[r2SCAN+U] V3CaO8 (P21/m): density = 3.54 g/cm³, energy above competing phases = 18 meV/atom
[r2SCAN+U] Cu2La2O5 (C2/c): lead of parallel spins over the best other order = -89 meV per magnetic atom
[Boltzmann equation in PET-MAD, on a structure that the potential relaxed and DFT didn't] zinc-blende gallium nitride, temperature: 300: mean lattice thermal conductivity at 300 K by the Boltzmann equation in a learned potential = 219.91 W/(m K), lattice thermal conductivity in its best direction at 300 K by the Boltzmann equation in a learned potential = 219.91 W/(m K), lattice thermal conductivity in its worst direction at 300 K by the Boltzmann equation in a learned potential = 219.91 W/(m K), ratio of the best direction's lattice thermal conductivity to the worst's at 300 K by the Boltzmann equation in a learned potential = 1.00, mean lattice thermal conductivity with one isotope of each element at 300 K by the Boltzmann equation in a learned potential = 320.74 W/(m K), mean width of the phonons, as a share of their frequency, at 300 K by the Boltzmann equation in a learned potential = 0.15 % [lab value: GaN (P63mc): thermal conductivity 2 W/(cm K), or 200 W/(m K) (approximate)]
[GGA-PBEsol] RuYSi3 (I4mm): logarithmic mean energy of the phonons that couple = 20.9 meV, London penetration depth without defects = 56 nm, coherence length without defects = 248 nm, spread of the superconducting gap over the Fermi surface = 53 %, product of λ and the phonons' mean square energy = 352 meV²
[r²SCAN] Al3LiSi6 (Cmmm): net moment = 0.00 μB per atom
[r2SCAN+rVV10] PtCaTe2Cl2 (P-3m1): theoretical band gap = 0.98 eV
[perturbation theory (r2SCAN)] SnGeTe2 (R3m): electronic permittivity, as AMSET was given it = 17.0
[r2SCAN+rVV10] ReO3F (perrhenyl fluoride) (P2/c) (remark: with a line 86% as strong at 185 cm⁻¹): strongest Raman line between 120 and 400 cm⁻¹ = 239 cm⁻¹
[phonons alone in PBEsol, with the spins held in order, at 300 K] MnCoGe (Pnma): phonon-limited resistivity at 300 K = 33.85 μΩ cm, phonon-limited mean free path of electrons at 300 K = 10.0 nm
[r²SCAN] Ti4MgN4 (I4/m): energy of formation = -1.64 eV per atom
[r2SCANh] Ta2Lu3NaRb4O12 (P2221): theoretical least direct gap = 4.95 eV, density = 6.51 g/cm³, energy above competing phases = 41 meV/atom
[r2SCAN+rVV10] BiOCl (bismuth oxychloride) (P4/ncc), (001) slab: ionization potential = 7.74 eV
[r²SCAN] Fe3Cu (Fm-3m), (331) surface: work function = 4.40 eV
[r²SCAN] Pt3SeS2 (C2/c): net moment = 0.00 μB per atom
[HSE] Bi2Sr3S5F2 (Imm2): theoretical least direct gap = 1.21 eV, density = 5.10 g/cm³, energy above competing phases = 18 meV/atom
[r2SCANh] Pb2Bi2Ti4O13 (Imm2): volume = 12.9 Å³ per atom